crystal & space group & method & largest spin moment on one atom [μB] \\
\hline
NaPVO4 & C2/c & r2SCAN & 2.600 \\